First-principles data

According to rev-vdW-DF2//r²SCAN+rVV10, the reaction Ti(NMe2)3* → Ti(NMe2)2* + NMe2* (further dissociation; following Ti(NMe2)4 → Ti(NMe2)3* + NMe2*; the grafted Ti is bonded to one Ge of the surface) on bare Ge(100), with buckled dimers (p(2×2)) (cell cross-section 1.28 nm² parallel to the surface) (remark: not checked against measurements; the reference surface isn't in its lowest form) has an activation energy of 2.77 eV and a backward reaction barrier of 0.09 eV.